First-principles data

formula; space group; system; theory; result
LaCuOS; P4/nmm; on the lattice of LaCuOSe; r²SCAN; "mean nearest-neighbor separation 2.419 Å; mean distance d_avg of the 4 nearest atoms from the S site 2.448 Å"
HfTiO4; Pm; on the lattice of HfZrO4; GGA-PBEsol; "mean nearest-neighbor separation 2.003 Å; mean distance d_avg of the 7 nearest atoms from the Ti site 2.132 Å"
MnB2; P6/mmm, No. 191; uniaxially strained by +2.4% along [0001], zero transverse strain; GGA-PBEsol; "mean nearest-neighbor separation 1.906 Å; minimum first-shell coordination distance d_min of Mn 2.269 Å; d_max from Mn to its first coordination shell 2.269 Å"
Zr4HfCN4; R3m, No. 160; uniaxially strained by +1.5% along [1-100], zero transverse strain; r²SCAN; "mean nearest-neighbor separation 2.282 Å; minimum first-shell coordination distance d_min of Zr 2.283 Å; d_max from Zr to its first coordination shell 2.406 Å"